{"formula": "davemaoite (calcium metasilicate)", "sg": "Pm-3m, cubic", "xc": "AFQMC", "cohesive energy Ec [eV/atom]": 6.089}